Computed values

HSE06 run on AlPtMnTi (space group F-43m), (110) slab, 4.2 Å film (remark: doubtful) finished: calculated band gap = 0.0 eV
PBEsol run on Na2CdSTe (space group P3m1), (11-20) surface, 6.8 Å film finished: calculated band gap = 1.7 eV
HSEsol+SOC run on CrMoW (space group P3m1), (11-20) slab, 8.6 Å film finished: calculated band gap = 0.0 eV
rVV10 run on PbAt2 (space group P6_3mc), atomically thin sheet, 2 layers finished: calculated band gap = 1.7 eV
r2SCAN run on Cu3La2Si (space group P6_3/mmc), (10-10) slab, 9.5 Å film finished: calculated band gap = 0.0 eV
HISS run on Ta2CN (space group Cmc21), (110) surface, 12.4 Å film finished: calculated band gap = 0.0 eV
r2SCAN+rVV10 run on TiHfS2Se2 (space group Pm) finished: calculated band gap = 0.3 eV
r2SCAN+rVV10 run on ZnNi2Ca2 (space group Immm), (100) slab, 8.2 Å film finished: calculated band gap = 0.0 eV